At the DFT (r2SCAN) level, a-Si0.93Ca0.07O1.93 (remark: a learned potential made the glass) shows a static relative permittivity εr of 4.59.

At the DFT (r2SCAN) level, a-In0.62Zn0.21W0.17O1.65 (remark: a learned potential made the glass) shows a static relative permittivity εr of 15.8.

According to DFT (r2SCAN), a-In0.72Sn0.28O1.64 (remark: a learned potential made the glass) has a static relative permittivity εr of 15.1.

According to DFT (r2SCAN), a-Zr0.52Al0.22Ti0.14Sc0.12O1.83 (remark: a learned potential made the glass) has a static relative permittivity εr of 20.8.

According to DFT (r2SCAN), a-SiZrOxNy (Si:Zr = 90:10, O:N = 24:76) (remark: a learned potential made the glass) has a static relative permittivity εr of 9.35.

According to DFT (r2SCAN), a-Mg0.5Hf0.35Al0.15O1.425 (remark: a learned potential made the glass) has a static relative permittivity εr of 14.8.

According to DFT (r2SCAN), a-HfZrOxNy (Hf:Zr = 92:8, O:N = 67:33) (remark: a learned potential made the glass) has a static relative permittivity εr of 23.5.

At the DFT (r2SCAN) level, a-Al0.61Si0.26Ta0.13O1.76 (remark: a learned potential made the glass) shows a static relative permittivity εr of 7.76.

At the DFT (r2SCAN) level, a-Si0.5B0.25Li0.25O1.5 (remark: a learned potential made the glass) shows a static relative permittivity εr of 5.07.

According to DFT (r2SCAN), a-Si0.4C0.33N0.27 (2.444 g/cm3) (remark: a learned potential made the glass) has a static relative permittivity εr of 10.6.

At the DFT (r2SCAN) level, a-La0.31Hf0.3Zr0.24Si0.15O1.845 (remark: a learned potential made the glass) shows a static relative permittivity εr of 18.8.

At the DFT (r2SCAN) level, a-Si0.35Te0.65 (remark: a learned potential made the glass) shows a static relative permittivity εr of 11.5.

At the DFT (r2SCAN) level, a-AlHfOxNy (Al:Hf = 81:19, O:N = 91:9) (remark: a learned potential made the glass) shows a static relative permittivity εr of 10.8.

According to DFT (r2SCAN), a-In0.5Ge0.3Si0.2O1.75 (remark: a learned potential made the glass) has a static relative permittivity εr of 10.3.

At the DFT (r2SCAN) level, amorphous Hf52Si28La14Ti6 oxide (remark: a learned potential made the glass) shows a static relative permittivity εr of 14.7.

At the DFT (r2SCAN) level, a-SiAlOxNy (Si:Al = 78:22, O:N = 79:21) (remark: a learned potential made the glass) shows a static relative permittivity εr of 5.56.

According to DFT (r2SCAN), a-SiBOxNy (Si:B = 54:46, O:N = 89:11) (remark: a learned potential made the glass) has a static relative permittivity εr of 3.82.

According to DFT (r2SCAN), amorphous Hf57Ta37Zr6 oxide (remark: a learned potential made the glass) has a static relative permittivity εr of 17.5.

According to DFT (r2SCAN), a-Ta0.44Si0.37Hf0.19O2.22 (remark: a learned potential made the glass) has a static relative permittivity εr of 10.4.

According to DFT (r2SCAN), a-Ge0.18As0.23Se0.59 (remark: a learned potential made the glass) has a static relative permittivity εr of 10.5.

At the DFT (r2SCAN) level, a-Si0.61N0.39 (2.618 g/cm3) (remark: a learned potential made the glass) shows a static relative permittivity εr of 12.9.

At the DFT (r2SCAN) level, a-Zr0.53Ti0.47O2 (remark: a learned potential made the glass) shows a static relative permittivity εr of 26.3.

At the DFT (r2SCAN) level, amorphous Si50S30Se20 (remark: a learned potential made the glass) shows a static relative permittivity εr of 7.41.

At the DFT (r2SCAN) level, a-Ge0.14As0.05Sb0.23S0.58 (remark: a learned potential made the glass) shows a static relative permittivity εr of 13.4.

At the DFT (r2SCAN) level, amorphous Sb31Ge18Se51 (remark: a learned potential made the glass) shows a static relative permittivity εr of 21.5.

At the DFT (r2SCAN) level, a-HfLaOxNy (Hf:La = 50:50, O:N = 77:23) (remark: a learned potential made the glass) shows a static relative permittivity εr of 23.0.

According to DFT (r2SCAN), amorphous As50Se28Te17S5 (remark: a learned potential made the glass) has a static relative permittivity εr of 14.1.

According to DFT (r2SCAN), a-Ge0.33Te0.14Se0.53 (remark: a learned potential made the glass) has a static relative permittivity εr of 10.7.

At the DFT (r2SCAN) level, amorphous Si40Al30P30 oxide (remark: a learned potential made the glass) shows a static relative permittivity εr of 4.48.

At the DFT (r2SCAN) level, a-Si–N–H (52 at.% Si, 7 at.% N and 41 at.% H, 2.156 g/cm3) (remark: a learned potential made the glass) shows a static relative permittivity εr of 11.5.

At the DFT (r2SCAN) level, amorphous La90Zr10 oxide (remark: a learned potential made the glass) shows a static relative permittivity εr of 25.6.

At the DFT (r2SCAN) level, a-Ti0.87Pb0.13O1.87 (remark: a learned potential made the glass) shows a static relative permittivity εr of 28.9.